DFT results

With r²SCAN+rVV10, we obtain for AlMe2Cl adsorbed on AlN(0001), with OH on three in four of the top Al atoms and H2O on the rest (molecular adsorbate, areal density 1.00 nm⁻²) (remark: not checked against measurements; the slab has an unscreened polarization field; the surface is metastable, as it has a lower form) an adsorption energy referenced to half a gas-phase [AlMe2Cl]2 molecule of -1.07 eV.

Calculations on atomic B on the stepped Mo(321) surface (boron coverage of 1.8 nm⁻², most stable position) with r²SCAN+rVV10 on rescaled rev-vdW-DF2 geometries (remark: the same calculation in rev-vdW-DF2 missed its lab check on pure metals) yield a binding energy of B to the surface with respect to gaseous BH3 minus 3/2 H2 (negative when exothermic) of -1.31 eV.

With RPBE on rescaled rev-vdW-DF2 geometries, we obtain for the atomic H adsorbate on the Al-terminated RuAl (100) facet (hydrogen coverage of 1.4 nm⁻², most stable position) (remark: the same calculation in rev-vdW-DF2 missed its lab check on pure metals) an adsorption energy of H relative to ½ H2(g) (negative = exothermic) of -0.16 eV.

Calculations on atomic Si on the Al/Ni-terminated NiAl(110) surface (1.4 Si atoms/nm², most stable site) with RPBE on rescaled rev-vdW-DF2 geometries (remark: the same calculation in rev-vdW-DF2 missed its lab check on pure metals) yield an adsorption energy (Si taken from solid Si, negative if exothermic) of 0.29 eV.

Calculations on AlCl3 adsorbed on α-quartz SiO2(10-10) with 7.6 vicinal silanols per nm² (molecular adsorbate, areal density 0.76 nm⁻²) with ωB97M-V//r²SCAN+rVV10 (remark: the same calculation in r2SCAN+rVV10 missed its lab check) yield a ΔE_ads relative to ½ Al2Cl6(g) of -1.07 eV.

With ωB97M-V//r²SCAN+rVV10, we obtain for GaN(0001) with three Cl for every four top Ga atoms and adsorbed AlCl3 (molecular adsorbate, areal density 0.95 nm⁻²) (remark: not checked against measurements; the slab has an unscreened polarization field) a ΔE_ads relative to ½ Al2Cl6(g) of 0.09 eV.

Calculations on AlMe2Cl adsorbed on hydroxylated bixbyite In2O3(111), with 3.4 bridging OH per nm² (molecular adsorbate, areal density 0.56 nm⁻²) with RPBE-D3//r²SCAN+rVV10 (remark: not checked against measurements; at best metastable, as a reacted form is lower in r2SCAN+rVV10) yield an adsorption energy referenced to half a gas-phase [AlMe2Cl]2 molecule of -1.55 eV.

Calculations on AlMe2Cl adsorbed on zinc-blende ZnS(110), with one H2S for each top Zn, a third of them split into SH and H (coverage 0.82 per nm², intact) with HSE06-D3//r²SCAN+rVV10 (remark: not checked against measurements) yield an adsorption energy referenced to half a gas-phase [AlMe2Cl]2 molecule of -0.73 eV.

Calculations on atomic O on the Ta(110) surface (1.6 O atoms/nm², most stable site) with rev-vdW-DF2 (remark: this method missed its lab check on pure metals) yield an adsorption energy of O relative to H2O(g) − H2(g) (negative = exothermic) of -2.72 eV.

Calculations on the reaction InCH3(g) → InCH3* (adsorption of a growth species) on hydrogen-covered GaP(001)-(2×2) surface (one H on each dimer, 1.18 nm² cell) with r²SCAN+rVV10 (remark: not checked against measurements) yield an adsorption energy (negative if bound) of -0.82 eV.

Calculations on atomic F on the Rh(111) surface (1.8 F atoms/nm², most stable site) with BEEF-vdW on rescaled rev-vdW-DF2 geometries (remark: the same calculation in rev-vdW-DF2 missed its lab check on pure metals) yield an adsorption energy (F taken from gaseous HF minus ½ H2, negative if exothermic) of 0.07 eV.

With RPBE-D3//r²SCAN+rVV10, we obtain for AlMe2Cl adsorbed on a free monolayer of WSe2 (molecular adsorbate, areal density 0.66 nm⁻²) (remark: not checked against measurements) an adsorption energy referenced to half a gas-phase [AlMe2Cl]2 molecule of -0.09 eV.

Calculations on an individual He atom on a defect-free, free-standing trigonal prismatic (1H) WSe2 monolayer with HSE06-D3(BJ) on r²SCAN+rVV10 geometries (remark: r2SCAN+rVV10 missed its lab check on the few such cases measured) yield an adsorption energy E_ads in the physisorbed state (negative when bound) of -0.012 eV and an energy at the in-pore minimum relative to the free gas of 4.72 eV.

Calculations on F adsorbed on Al/Ir-terminated IrAl(110) (fluorine coverage of 2.0 nm⁻², most stable position) with r²SCAN+rVV10 on rescaled rev-vdW-DF2 geometries (remark: the same calculation in rev-vdW-DF2 missed its lab check on pure metals; has an imaginary mode, so a lower structure may lie near) yield an adsorption energy (F taken from gaseous HF minus ½ H2, negative if exothermic) of -0.77 eV.

Calculations on the phosphorus atom adsorbed on the (111) surface of iridium (phosphorus coverage of 1.7 nm⁻², most stable position) with r²SCAN+rVV10 on rescaled rev-vdW-DF2 geometries (remark: the same calculation in rev-vdW-DF2 missed its lab check on pure metals) yield a binding energy of P to the surface with respect to gaseous PH3 minus 3/2 H2 (negative when exothermic) of -2.41 eV.

With HSE06-D3(BJ) on r²SCAN+rVV10 geometries, we obtain for one Ne atom on free-standing monolayer 1H-MoS2 with one Mo vacancy (remark: r2SCAN+rVV10 missed its lab check on the few such cases measured) an adsorption energy E_ads in the physisorbed state (negative when bound) of -0.048 eV and an energy at the in-pore minimum relative to the free gas of 1.61 eV.